DFT results

Calculations on melt-quenched amorphous AlSiOxNy (Al:Si = 88:12, O:N = 50:50) with r2SCAN+rVV10 (remark: a learned potential made the glass) yield a k_min(300 K) in the Cahill-Pohl model of 1.5 W/(m·K), a κ_min (Cahill-Pohl, high-T limit) of 2.2 W/(m·K), a longitudinal acoustic (LA) sound velocity vLA of 8.98 km s⁻¹ and a S-wave velocity of 5.13 km s⁻¹.
With r2SCAN+rVV10, we obtain for amorphous Si75Zr17B8 oxide (remark: a learned potential made the glass; the cells have voids) a k_min(300 K) in the Cahill-Pohl model of 0.95 W/(m·K), a κ_min (Cahill-Pohl, high-T limit) of 1.1 W/(m·K), a longitudinal acoustic (LA) sound velocity vLA of 5.26 km s⁻¹ and a S-wave velocity of 3.11 km s⁻¹.
With r2SCAN+rVV10, we obtain for melt-quenched amorphous As0.35Se0.65 (remark: a learned potential made the glass; its conductivities tend to be high) a k_min(300 K) in the Cahill-Pohl model of 0.26 W/(m·K), a κ_min (Cahill-Pohl, high-T limit) of 0.26 W/(m·K), a longitudinal acoustic (LA) sound velocity vLA of 2.17 km s⁻¹ and a S-wave velocity of 1.14 km s⁻¹.
Calculations on melt-quenched amorphous Ge0.74Bi0.2Al0.06O1.87 with r2SCAN+rVV10 (remark: a learned potential made the glass) yield a k_min(300 K) in the Cahill-Pohl model of 0.64 W/(m·K), a κ_min (Cahill-Pohl, high-T limit) of 0.67 W/(m·K), a longitudinal acoustic (LA) sound velocity vLA of 3.50 km s⁻¹ and a S-wave velocity of 2.00 km s⁻¹.
Calculations on melt-quenched amorphous Hf0.31Al0.3Ti0.21Y0.18O1.76 with r2SCAN+rVV10 (remark: a learned potential made the glass) yield a k_min(300 K) in the Cahill-Pohl model of 1.1 W/(m·K), a κ_min (Cahill-Pohl, high-T limit) of 1.2 W/(m·K), a longitudinal acoustic (LA) sound velocity vLA of 5.62 km s⁻¹ and a S-wave velocity of 3.01 km s⁻¹.
Calculations on melt-quenched amorphous In0.82W0.18O1.77 with r2SCAN+rVV10 (remark: a learned potential made the glass) yield a k_min(300 K) in the Cahill-Pohl model of 0.81 W/(m·K), a κ_min (Cahill-Pohl, high-T limit) of 0.88 W/(m·K), a longitudinal acoustic (LA) sound velocity vLA of 4.39 km s⁻¹ and a S-wave velocity of 2.23 km s⁻¹.
Calculations on melt-quenched amorphous Al0.64Si0.29Mg0.07O1.61 with r2SCAN+rVV10 (remark: a learned potential made the glass) yield a k_min(300 K) in the Cahill-Pohl model of 1.3 W/(m·K), a κ_min (Cahill-Pohl, high-T limit) of 1.6 W/(m·K), a longitudinal acoustic (LA) sound velocity vLA of 7.09 km s⁻¹ and a S-wave velocity of 3.95 km s⁻¹.
With r2SCAN+rVV10, we obtain for melt-quenched amorphous Si0.72Ti0.16Al0.12O1.94 (remark: a learned potential made the glass) a k_min(300 K) in the Cahill-Pohl model of 1.1 W/(m·K), a κ_min (Cahill-Pohl, high-T limit) of 1.2 W/(m·K), a longitudinal acoustic (LA) sound velocity vLA of 5.76 km s⁻¹ and a S-wave velocity of 3.48 km s⁻¹.
With r2SCAN+rVV10, we obtain for melt-quenched amorphous SiMgOxNy (Si:Mg = 84:16, O:N = 51:49) (remark: a learned potential made the glass) a k_min(300 K) in the Cahill-Pohl model of 1.4 W/(m·K), a κ_min (Cahill-Pohl, high-T limit) of 1.9 W/(m·K), a longitudinal acoustic (LA) sound velocity vLA of 8.08 km s⁻¹ and a S-wave velocity of 4.69 km s⁻¹.
With r2SCAN+rVV10, we obtain for melt-quenched amorphous Ge0.49Te0.29Se0.22 (remark: a learned potential made the glass; its conductivities tend to be high) a k_min(300 K) in the Cahill-Pohl model of 0.33 W/(m·K), a κ_min (Cahill-Pohl, high-T limit) of 0.34 W/(m·K), a longitudinal acoustic (LA) sound velocity vLA of 2.67 km s⁻¹ and a S-wave velocity of 1.49 km s⁻¹.
With r2SCAN+rVV10, we obtain for melt-quenched amorphous Na2O–K2O–BaO–P2O5 (14.7 mol% Na2O, 16.2 mol% K2O, 18.4 mol% BaO, 50.7 mol% P2O5) (remark: a learned potential made the glass) a k_min(300 K) in the Cahill-Pohl model of 0.70 W/(m·K), a κ_min (Cahill-Pohl, high-T limit) of 0.74 W/(m·K), a longitudinal acoustic (LA) sound velocity vLA of 3.93 km s⁻¹ and a S-wave velocity of 2.04 km s⁻¹.
With r2SCAN+rVV10, we obtain for amorphous Nb48Hf26Y20Zr6 oxide (remark: a learned potential made the glass) a k_min(300 K) in the Cahill-Pohl model of 0.87 W/(m·K), a κ_min (Cahill-Pohl, high-T limit) of 0.97 W/(m·K), a longitudinal acoustic (LA) sound velocity vLA of 4.82 km s⁻¹ and a S-wave velocity of 2.45 km s⁻¹.